Computed values

cubic RhMoNbTi (space group F-43m) by r²SCAN => ΔHf -0.44 eV per atom
hexagonal SnKP (space group P63mc) by PET-OMAD-S+D3(BJ) (machine-learned potential) => ΔHf -0.41 eV per atom
tetragonal SnInAg2 (space group P4/mmm) by r2SCAN+rVV10+SOC => ΔHf 0.08 eV per atom
trigonal WSiC2 (space group P3m1) by GGA-PBEsol => ΔHf 0.29 eV per atom
chalcopyrite TlCuSe2 by GGA-PBEsol => ΔHf -0.21 eV per atom; vs experimental value: formation enthalpy = -97.2 kJ/mol (298 K, EMF)
tetragonal AlCoCuTi (space group P4mm) by PET-OMat-S (machine-learned potential) => ΔHf -0.37 eV per atom
NiAgRu2 (space group I4/mmm) by GGA-PBEsol => ΔHf 0.50 eV per atom
cubic SnAuNa2 (space group F-43m) by DFT-LDA => ΔHf -0.31 eV per atom